Simulation summary

| Compound | Symmetry | Method | Magnetovolume expansion [%] | ΣM [%] |
|---|---|---|---|---|
| rhombohedral Fe8Al3 | R-3m, no. 166 | r2SCAN | 11.81 | 2.30 |